Computed values

| compound | symmetry | functional | heat of formation [eV/atom] |
|---|---|---|---|
| triclinic SiAsS | P-1 | vdW-DF3-opt2 | -0.3 |
| orthorhombic SbSOF9 | Pnma | r2SCAN+rVV10 | -2.1 |